Ca(N3)2 (Fddd) was studied in DFT-r2SCAN (remark: without LO-TO splitting), where its maximum zone-center phonon frequency (no LO-TO splitting) equals 2190 1/cm.

Sc<sub>4</sub>C<sub>3</sub> (I-43d, cubic) was studied in DFT-r2SCAN (remark: without LO-TO splitting), where its maximum zone-center phonon frequency (no LO-TO splitting) equals 604 1/cm.

Zn<sub>2</sub>MnSe<sub>3</sub> (Cc, monoclinic) was studied in DFT-r2SCAN (remark: without LO-TO splitting), where its maximum zone-center phonon frequency (no LO-TO splitting) equals 227 1/cm.

Sr<sub>2</sub>YWO<sub>6</sub> (P2<sub>1</sub>/c, monoclinic) was studied in PBEsol+U (remark: without LO-TO splitting), where its maximum zone-center phonon frequency (no LO-TO splitting) equals 784 1/cm.

Within DFT-r2SCAN, LaFeSi (P4/nmm) (remark: without LO-TO splitting) is found to have a maximum zone-center phonon frequency (no LO-TO splitting) of 332 1/cm.

Within DFT-r2SCAN, MoSi2-type Ti<sub>2</sub>Zn (remark: without LO-TO splitting) is found to have a maximum zone-center phonon frequency (no LO-TO splitting) of 288 1/cm.

BaCeO<sub>3</sub> (Imma, orthorhombic) was studied in DFT-r2SCAN (remark: without LO-TO splitting), where its maximum zone-center phonon frequency (no LO-TO splitting) equals 677 1/cm.

Within r2SCAN+rVV10, Ag<sub>2</sub>HgI<sub>4</sub> (P-42m, tetragonal) (remark: without LO-TO splitting) is found to have a maximum zone-center phonon frequency (no LO-TO splitting) of 125 1/cm.

L10 MnPd was studied in DFT-r2SCAN (remark: without LO-TO splitting), where its maximum zone-center phonon frequency (no LO-TO splitting) equals 224 1/cm.

Within r2SCAN+rVV10, WMo<sub>2</sub>Te<sub>4</sub>Se<sub>2</sub> (P3m1, trigonal) (remark: without LO-TO splitting) is found to have a maximum zone-center phonon frequency (no LO-TO splitting) of 296 1/cm.

Ca<sub>2</sub>Hf<sub>7</sub>O<sub>16</sub> (R-3, rhombohedral) was studied in DFT-r2SCAN (remark: without LO-TO splitting), where its maximum zone-center phonon frequency (no LO-TO splitting) equals 799 1/cm.